DFT results

Calculations on the gas-phase reaction Li(acac) + H2O → Li(OH) + Hacac (acac: acetylacetonato) with ωB97M(2)//PBE0-D3(BJ) (remark: not checked against measurements) yield a reaction enthalpy at 298 K of 144.5 kJ/mol.
With r2SCAN-D4//ωB97X-D3(BJ), we obtain for the gas-phase protolysis Cu(iPr-amd) + HCOOH → Cu(HCOO) + HiPr-amd (HiPr-amd: N,N'-diisopropylacetamidine, iPr-amd: N,N'-diisopropylacetamidinate) (remark: the same calculation in ωB97M-V missed its lab check on transition metals' reaction enthalpies) a reaction enthalpy at 298 K of -17.9 kJ/mol.
Calculations on the gas-phase reaction SiH3Me + H2O → SiH3(OH) + CH4 with ωB97M-V//PBE0-D3(BJ) yield a reaction enthalpy at 298 K of -84.9 kJ/mol, a Gibbs energy of reaction at 298 K and 1 bar of -85 kJ/mol, a Gibbs energy of reaction at 500 K and 1 bar of -84 kJ/mol and a Gibbs energy of reaction at 700 K and 1 bar of -84 kJ/mol.
Calculations on the gas-phase oxidative addition RhCp + CH4 → RhH(CH3)Cp with PBE0-D3(BJ)//ωB97X-D3(BJ) (remark: the same calculation in ωB97M-V missed its lab check on transition metals' reaction enthalpies) yield a reaction enthalpy at 298 K of -53.0 kJ/mol.
With r2SCAN-D4//ωB97X-D3(BJ), we obtain for the gas-phase ligand exchange Ru(EtCp)(dmpd) + AlH3 → RuH(dmpd) + AlH2(EtCp) (dmpd: 2,4-dimethylpentadienyl) (remark: not checked against measurements) a reaction enthalpy at 298 K of 198.2 kJ/mol.
Calculations on the gas-phase oxidative addition RhCp + H2 → RhH2Cp with r2SCAN-D4//ωB97X-D3(BJ) (remark: the same calculation in ωB97M-V missed its lab check on transition metals' reaction enthalpies) yield a reaction enthalpy at 298 K of -143.9 kJ/mol.
With PBE0-D3(BJ)//ωB97X-D3(BJ), we obtain for the metathesis reaction NbF5 + SiH2I2 → NbF4I + SiH2FI in the gas phase (remark: not checked against measurements) a reaction enthalpy at 298 K of -7.3 kJ/mol.
Calculations on the gas-phase reaction Al(hfac)(CH3)2 → Al(hfac)(CH3) + CH3 (hfac: hexafluoroacetylacetonate) with ωB97M(2)//PBE0-D3(BJ) (remark: not checked against measurements) yield a reaction enthalpy at 298 K of 263.1 kJ/mol.
With PBE0-D3(BJ), we obtain for the gas-phase reaction BH2(NH2) → BH + NH3 (remark: not checked against measurements) a reaction enthalpy at 298 K of 513.0 kJ/mol and a reaction entropy at 298 K and 1 bar of 136 J/(mol K).
With r2SCAN-D4//ωB97X-D3(BJ), we obtain for the gas-phase ligand exchange NbI5 + Zn(C2H5)2 → Nb(C2H5)I4 + Zn(C2H5)I (remark: not checked against measurements) a reaction enthalpy at 298 K of -65.3 kJ/mol.
Calculations on the gas-phase reaction Sb(NEtMe)3 → SbH(NEtMe)2 + MeN=CHMe with CCSD(T)//PBE0-D3(BJ) (remark: not checked against measurements) yield a reaction enthalpy at 298 K of 88.6 kJ/mol.
With r2SCAN-D4//ωB97X-D3(BJ), we obtain for the gas-phase conversion of SiF4 to SiH3SiF3 via silylation by SiH4 with release of HF (remark: not checked against measurements) a reaction enthalpy at 298 K of 157.6 kJ/mol.
Calculations on the gas-phase reaction Al(N(CH3)2)2Cp → Al(N(CH3)2)(CH3N)Cp + CH3 with r2SCAN+rVV10//PBE0-D3(BJ) (remark: not checked against measurements) yield a reaction enthalpy at 298 K of 311.0 kJ/mol.
Calculations on the metathesis reaction NiCl2 + Al(CH3)3 → Ni(CH3)Cl + Al(CH3)2Cl in the gas phase with PW6B95-D3(BJ)//ωB97X-D3(BJ) (remark: not checked against measurements) yield a reaction enthalpy at 298 K of -13.0 kJ/mol.
With ωB97M-V//ωB97X-D3(BJ) (ωB97X-V for some structures), we obtain for the gas-phase reaction MoO2Br2 + Si(NH2)4 → MoO(NHSi(NH2)3)(OH)Br2 (second reactant: a molecular model of an amino group; surface modeled: silicon nitride) (remark: not checked against measurements; the new group bends back onto the metal, which a surface may not allow) a reaction enthalpy at 298 K of -36.5 kJ/mol, a Gibbs energy of reaction at 100 °C and 1 bar of 28.9 kJ/mol, a Gibbs energy of reaction at 200 °C and 1 bar of 47.1 kJ/mol, a Gibbs energy of reaction at 300 °C and 1 bar of 65.2 kJ/mol and a Gibbs energy of reaction at 400 °C and 1 bar of 83.2 kJ/mol.
Calculations on the gas-phase reaction Ru(EtCp)Et(CO)2 + H2 → Ru(EtCp)H(CO)2 + C2H6 with r2SCAN-D4//PBE0-D3(BJ) (remark: not checked against measurements) yield a reaction enthalpy at 298 K of -78.4 kJ/mol.